| crystal | symmetry | functional | VB1–VB2 splitting [eV] |
|---|---|---|---|
| C18H13ClN2O2 | P-1 | r2SCAN+rVV10 | 0.10 |
| NbTeO5 | P1 | DFT (r2SCAN) | 0.43 |
| C12H14N2O8S2 | P21/c | r2SCAN+rVV10 | 0.00 |
| C10H8N2O3S | P-1 | r2SCAN+rVV10 | 0.00 |
| Na5AuO5C | Pmm2 | DFT (r2SCAN) | 0.05 |
| BiTa3P6O24 | R3 | DFT (r2SCAN) | 0.70 |
| Na4Y3ScO8 (sodium yttrium scandium oxide) | R-3m | DFT (r2SCAN) | 0.00 |
| AgAsS2 | C2/c | DFT (r2SCAN) | 0.08 |
| Na2UGeO6 | P42/m | DFT (r2SCAN) | 0.00 |
| SeF | P1 | r2SCAN+rVV10 | 0.49 |
| SrGaF5 (strontium gallium fluoride) | P2_12_12_1 | DFT (r2SCAN) | 0.00 |
| TiPN3 | Amm2 | DFT (r2SCAN) | 1.01 |